Calculated properties

crystal	space group	case	theory	result
NbTaAsP	#1	neutral phosphorus-on-arsenic antisite defect (next to 2 Nb and 4 Ta), 24 atoms/cell	r²SCAN	mean outward shift of the defect site's first shell of neighbours -0.044 Å; largest shift of a host atom 0.048 Å
TaPtS2Se2	-	Cl substituting for Se (next to 2 Pt and 1 Ta) in a sheet, 12.5% Cl	HSE	work function 5.06 eV